Computed values

| Compound | Space group | Theory | Remark | ΔE_mix vs. Im-3m W and Im-3m Au [meV/atom] |
|---|---|---|---|---|
| WAu7 | Im-3m | WC | doubtful: it includes the strain energy of another functional's geometry | 366.1 |